Simulation summary

Formula; Symmetry; System; Theory; Remark; Lowest optical phonon at the zone centre (negative if imaginary) [cm⁻¹]
willemite-II Si3N4; -; -; WC; -; 269.6
hexagonal As1 Cl2 Ge1 K1; P-6m2; -; PET-OMat-S (machine-learned potential); -; -175.8
Cr3Fe3Ge2; Amm2; -; SevenNet-l3i5 (machine-learned potential); -; 55.71
hcp Ti; -; biaxially strained by +1% in the (0001) plane; MEAM (force field); -; 173.2
monoclinic Mo5 N6 W1; C2/m; -; PET-MAD-S 1.6 (machine-learned potential); -; 98.48
hexagonal C2 Ge1 Ti1; P63mc; biaxially strained by +0.8% in the (0001) plane; DFT (LDA); -; 81.87
Br1 Ga1 S1; -; free-standing 2D crystal, biaxially strained in plane by +1%; DFT-PBEsol; doubtful; -31.09
tetragonal Re2 Zn1; I4/mmm; keeping the Re2Al lattice; DFT-PBEsol; -; 177.7